Simulation summary

gas-phase reaction TaO(OiPr)3 → Ta(O)H(OiPr)2 + Me2CO; CCSD(T)//PBE0-D3(BJ) (remark: not checked against measurements; the saddle lies below the separated products); enthalpy of activation at 298 K (one step): 189.6 kJ/mol
pair of neutral He and Mo atoms in vacuum, lowest state found, referenced to the free atoms; scalar-relativistic ωB97M-V (remark: not checked against measurements); two-body interaction energy at 0.07 Å separation: 9956.1 eV; two-body interaction energy at 0.1 Å separation: 5812.8 eV; two-body interaction energy at 0.125 Å separation: 4023.2 eV; two-body interaction energy at 0.15 Å separation: 2914.9 eV; two-body interaction energy at 0.2 Å separation: 1698.9 eV; two-body interaction energy at 0.25 Å separation: 1101.8 eV
baddeleyite-type hafnium oxide, silver interstitial, spin-polarized, total moment 0 μB at charge state +1 and 1 μB at charge state 0; DD-r2SCAN (remark: one charge is never the lowest (negative U); such values missed their lab check); reorganisation energy λ for q = +1, starting at the q = 0 equilibrium geometry: 1.13 eV; mean number of phonons emitted (Huang–Rhys factor) on relaxing in charge state +1 from the charge 0 geometry: 31; effective phonon energy at charge +1, +1/0 configuration coordinate: 31 meV; effective phonon energy at charge 0, +1/0 configuration coordinate: 30 meV
GaCl3 adsorbed on bare amorphous InGaZnO4, coverage 0.86 per nm², intact; r2SCAN+rVV10 (remark: partly dissociated, with a bond stretched by over 18%; one small patch, and a learned potential made the glass); surface preparation energy (distortion to the adsorption geometry): 1.03 eV; adsorbate distortion energy: 2.63 eV; E_int between the deformed adsorbate and surface: -6.87 eV; nonlocal dispersion component of E_ads: -0.45 eV; zero-point vibrational energy difference upon adsorption: 0.03 eV; harmonic wavenumber of the highest-frequency adsorbate mode: 402 1/cm
rutile-phase TiO₂ doped substitutionally with 1 Y in place of Ti and interstitially with 1 H per 8 formula units, configuration: lowest energy found, geometry: stress-free, space group: P1, axes: ideal rutile with a ≤ b, single domain, 0 K, fixed strain; r2SCAN+rVV10 with PBEsol's Born charges and ε∞ (remark: this method missed its lab check; the cell is polar, so this may be a frozen ferroelectric's response; undoped rutile TiO2 comes out much too soft); effective k value along c over ±1 MV/cm: 71.6; change in c-axis polarization on applying 1 MV/cm along c with the stiffer polarity: 6.09 μC/cm2; stored energy per unit volume at 1 MV/cm applied along c in the stiffer sense: 3.01 J/cm³; polarization change ΔP from 0 to 1 MV/cm along the softer of the ±c directions: 6.41 μC/cm2; ESD at 1 MV/cm (along c, softer polarity): 3.23 J/cm³
reaction MoCp(CO)2(NO)* → Mo(CO)2(NO)* + (Cp)* on Mo(110) precovered with 4.6 H per nm², cell cross-section 1.75 nm^2; rev-vdW-DF2 (remark: this method missed its lab check on clean surfaces' barriers; DFT didn't follow the whole path; the clean surface's value is doubtful); ΔΔE_TS (covered − clean, each vs. gas phase): 0.12 eV
bond cleavage in Al(CH₃)₃* yielding Al(CH₃)₂* and CH₃* on the Al-terminated θ-CuAl₂(001) facet with a pre-existing Cl adlayer of 8.2 atoms per nm², cell cross-section 1.46 nm^2; rev-vdW-DF2 (remark: the surface itself rearranges; the layer rearranges into a higher form than its reference, and a lower one may exist); stretched Al-C bond length in the TS geometry (bond breaking): 3.45 Å; TS imaginary mode frequency with a frozen slab (absolute value): 54 1/cm; transition-state net Bader charge of the adsorbate: 0.17 e; ZPE(TS) − ZPE(reactant state): -0.03 eV
adsorbate-free cubic-phase TaN(100) with structural distortion, C atom (bonded to 3 H and C) of intact adsorbed acetic acid, θ = 0.65 nm⁻²; r2SCAN ΔSCF on r2SCAN+rVV10 geometries (remark: its lab check passed, but had no case like this; the thin slab distorts; the surface is metastable, as it has a lower form; the slab is probably too thin, so it may be 0.4 eV off; at best metastable, as a reacted form is lower); C 1s binding energy (referenced to the Fermi level, calibrated to one measured line): 285.93 eV
gallium nitride, gallium-site molybdenum, spin-polarized, total moment 1 μB at charge state +2 and 2 μB at charge state +1; HSE06 hybrid DFT (remark: such values missed their lab check); reorganisation energy λ for q = +2, starting at the q = +1 equilibrium geometry: 0.63 eV; mean number of phonons emitted (Huang–Rhys factor) on relaxing in charge state +2 from the charge +1 geometry: 10; effective phonon energy at charge +2, +2/+1 configuration coordinate: 57 meV; reorganisation energy λ for q = +1, starting at the q = +2 equilibrium geometry: 0.63 eV; mean number of phonons emitted (Huang–Rhys factor) on relaxing in charge state +1 from the charge +2 geometry: 10; effective phonon energy at charge +1, +2/+1 configuration coordinate: 56 meV
gallium zinc oxide (amorphous, 5 Ga per 1 Zn), O atom (bonded to 3 Ga at 1.83 to 2.00 Å), melt-quench model no. 1, without defects; HSE06 on r2SCAN geometries (remark: such values missed their lab check; a learned potential made the glass); ¹⁷O C_Q: 3.84 MHz
amorphous Si₃N₄ with surface densities of 4.3 NH₂ and 4.3 NH per nm², reaction NH2* + EtOH → OEt* + NH3 (EtOH = ethanol), supercell area 1.16 nm², p_gas = 10 Pa; transition-state theory on HSE06-D3(BJ)//r2SCAN+rVV10 (remark: r2SCAN+rVV10 missed its lab check on sticking probabilities; its edge-sharing tetrahedra may be unusually reactive; one patch of a glass that a learned potential made; the slab has a lower form; with estimated vibrations); log10 of net reaction events per site per second at 150 °C, disregarding competing reactions: -11.7; log10 of net reaction events per site per second at 250 °C, disregarding competing reactions: -9.7; log10 of net reaction events per site per second at 350 °C, disregarding competing reactions: -8.4; log10 of net reaction events per site per second at 450 °C, disregarding competing reactions: -7.4
W(110) (clean surface), reaction Mo(CO)6 → Mo(CO)5* + CO* at a full inhibitor layer of methanesulfonic acid (bound by MeSO3H → CH3SO3* + ½ H2; 6.1 per nm²), supercell area 1.48 nm², p_gas = 10 Pa; transition-state theory on optB88-vdW//r2SCAN+rVV10 (remark: not checked against measurements; from a constrained structure, not a true saddle; the final products' energy is unknown; with estimated vibrations); log10 of net reaction events per site per second at 150 °C, disregarding competing reactions: -91.2; log10 of net reaction events per site per second at 250 °C, disregarding competing reactions: -74.2; log10 of net reaction events per site per second at 350 °C, disregarding competing reactions: -62.7
orthorhombic BaAu₂In₂ (Pnma, No. 62), geometry optimized at the r²SCAN level, axis convention b < a < c; PBEsol + Boltzmann transport with a constant mean free path (remark: the same calculation in r2SCAN missed its lab check; so anisotropic that a polycrystal's value can lie far from the mean); initial slope dρ_H/dB of the ordinary Hall resistivity for B ∥ a at 295 K (negative if electron-like): 0.572 ×10⁻¹⁰ m³/C; low-field ordinary Hall constant at 295 K for a field applied along the b direction (positive if hole-like): 6.52 ×10⁻¹⁰ m³/C; ordinary weak-field Hall coefficient at 295 K with the field along the c axis (negative for electron-like carriers): 2.00 ×10⁻¹⁰ m³/C; orientationally averaged weak-field ordinary Hall coefficient at 295 K: 3.03 ×10⁻¹⁰ m³/C
amorphous Al3O3N, reaction Al-O + H2O → Al-OH + H-O of one molecule with one Al-O bond, lowest found in a search over such bonds; r2SCAN on r2SCAN+rVV10 geometries (remark: the same calculation in r2SCAN+rVV10 missed its lab check on reaction energies; a learned potential made the glass; the search is unsure in glasses with a metal); reaction energy ΔE referenced to the isolated molecule and the bare glass, negative if favorable: -0.79 eV
clean (111) surface of Al, reaction Mo(CO)6 → Mo(CO)5* + CO* (dissociative adsorption), periodic surface cell, 1.10 nm²; r2SCAN+rVV10 (remark: not checked against measurements); adsorption energy before reaction, E(adsorbed) − E(separated): -0.36 eV; energy of reaction, from isolated reactants to product: -0.62 eV; reaction energy at the most stable site found, from separated reactants to product: -0.69 eV
clean (0001) surface of the α polymorph of Al₂O₃, reaction SiMe3Cl → SiMe3* + Cl* (dissociative adsorption), periodic surface cell, 1.37 nm²; ωB97M-V//r2SCAN+rVV10 (remark: r2SCAN+rVV10 missed its lab check on barriers); activation energy with respect to the adsorbed reactant: 1.26 eV; apparent activation energy (TS relative to the separated reactants): 0.12 eV; Ea,rev: 2.01 eV
bare TiN(100) slab, bis(ethylcyclopentadienyl)ruthenium adsorbed on a full inhibitor layer of N,N-dimethylaniline (bound by PhNMe2 → C8H10N* + ½ H2; 2.2 per nm²), simulation cell cross-section 1.78 nm²; rev-vdW-DF2//r2SCAN+rVV10 (remark: not checked against measurements; its electronic state is in doubt); energy change on adsorption of the intact molecule (negative if bound): -0.69 eV
pristine Si(001)(2×1), band of the scissor of GeH2 bonded to Ge (mixed with the scissor of GeH2 bonded to Ge and Si; one mode per cell) at the reacting site after the step Ge2H6(g) → Ge2H5* + H* (at neighbouring atoms of two dimers in one row (bare Si and bare Si)), supercell cross-section 2.4 nm²; r2SCAN+rVV10 (remark: not checked against measurements; this method's intensities are noisy on Si and Ge, and weak ones by twofold or more; the product may have lower forms); absolute IR intensity A per cell (E-field perpendicular to the surface): 4.6 km/mol
a-Si₂N₂O (1.7 NH₂ nm⁻², 3.4 OH nm⁻², 3.4 NH nm⁻²), etch step (*NH)2(*O)Si(OH) + HCl(g) → (*NH)(*O)SiCl(OH) + *NH2 (HCl breaking the Si-N back bond), central Si with r(Si–O) = 1.62, 1.66 Å and r(Si–N) = 1.70, 1.73 Å before reaction, scissile bond 1.73 Å, A_cell = 1.18 nm²; r2SCAN+rVV10 (remark: its edge-sharing tetrahedra may be unusually reactive; one patch of a glass that a learned potential made; one site of one small amorphous model; the surface is metastable, as it has a lower form); new Si-Cl bond length in the product: 2.08 Å; new N-H bond length in the product: 1.01 Å
amorphous SiO₂ with 4.1 OH per 100 Å² of surface, reaction Ru(PhEt)(Et-chd) → Ru(PhEt)* + Et-chd (with further changes of bonds; Ru(PhEt)(Et-chd) = (1-ethyl-1,4-cyclohexadiene)(ethylbenzene)ruthenium), supercell area 1.45 nm², p_gas = 10 Pa; transition-state theory on HSE06-D3(BJ)//r2SCAN+rVV10 (remark: r2SCAN+rVV10 missed its lab check on sticking probabilities; a higher saddle may lie on the way; a lower path may exist; one patch of a glass that a learned potential made; other bonds change too; the adsorbed and transition states count from slightly different forms of the surface; the products lie above the transition state; the slab has a lower form); Arrhenius activation energy for reaction from the adsorbed state (250 °C): 1.57 eV; log10 k_fwd (k_fwd in s⁻¹, adsorbed reactant) at 250 °C: -2.4
the gas-phase ion-pair formation e⁻ + MoCl(OH) → MoCl⁺ + OH⁻ + e⁻; CCSD(T)//ωB97X-D3(BJ) (remark: not checked against measurements); minimum energy thermochemically required for the reaction at 0 K: 10.46 eV
the gas-phase reaction Pt(dmp)2 → Pt(dmp) + dmp, dmp: 3-dimethylaminopropyl; PBE0-D3(BJ); d(Pt-C) to the leaving ligand in the reactant: 2.019 Å; d(Pt-N) to the leaving ligand in the reactant: 2.232 Å; cumulative Wiberg-Mayer bond order of the leaving ligand to the remaining fragment: 0.97; q_Bader(leaving ligand) in the reactant: -0.13 e; De (frozen fragment geometries): 480 kJ/mol
formation of neutral [Ru(SO₄)(OH)(H₂O)₄] and H⁺ from the [Ru(SO₄)(H₂O)₅]⁺ cation in water, ligand, in any protonation state: sulfate; PBE0-D3(BJ)/SMD//B3LYP-D4 with no outer waters and a literature proton hydration energy (remark: the same calculation in ωB97M-V/SMD missed its lab check; the method's mean absolute error on like measurements is 4.1 log units); acid dissociation constant (pKa) at 25 °C: 0.8
Ti(C₂H₅)(CH₃)Cl₂(a) → Ti(C₂H₄)(CH₃)Cl₂(a) + H(a) on the Al-terminated (110) face of Al₃Ti; RPBE//rev-vdW-DF2 (remark: this method puts whole depositions too far uphill); ΔE_rxn (species adsorbed separately): 0.50 eV